Calculated properties

We ran HSE06 on the La-Ta pair (La_Zr–Ta_Hf) in HfZrO₄ [No. 7] (polar orthorhombic phase, Hf and Zr in alternate (001) planes, charge +1, spin 1/2, about C1 symmetry, nucleus: Zr with 7 O at 2.02 to 2.27 Å, 2.12 Å from the atom with the most spin) (remark: a lower, rearranged state exists) and found that its e²qQ/h (⁹¹Zr) is 40.1 MHz, its η_Q is 0.76, its Voronoi spin population of the atom is -0.013 electrons, its site-projected net spin of s character (PAW sphere) is -0.003 electrons and its integrated d spin density inside the atomic PAW sphere is -0.010 electrons.

We ran r2SCAN on HSE06 geometries on In incorporated on the Zr sublattice in monoclinic ZrO₂ [No. 14] (charge +1, spin 1, about C1 symmetry, nucleus: Zr with 7 O at 2.08 to 2.21 Å, 3.75 Å from the atom with the most spin) (remark: a lower, rearranged state exists) and found that its e²qQ/h (⁹¹Zr) is -34.1 MHz and its Voronoi spin population of the atom is -0.019 electrons.